First-principles data

| crystal | symmetry | theory | result |
|---|---|---|---|
| Zn2Au7Ag2 | P-1 | DFT-r2SCAN | shortest Au–Zn distance 2.65 Å; shortest Ag–Zn distance 2.68 Å; shortest Ag–Au distance 2.79 Å |
| RuBiO4 | Pc | DFT-r2SCAN | shortest Ru–O distance 1.87 Å; shortest Bi–O distance 2.22 Å |
| MgBa2S2Cl2 | I4/mmm | r2SCAN+rVV10 | shortest Mg–S distance 2.46 Å; shortest Mg–Cl distance 2.82 Å; shortest Ba–Cl distance 3.13 Å |
| Ta4CrS8 | P63/mmc | DFT-r2SCAN | shortest Cr–S distance 2.43 Å; shortest Ta–S distance 2.44 Å |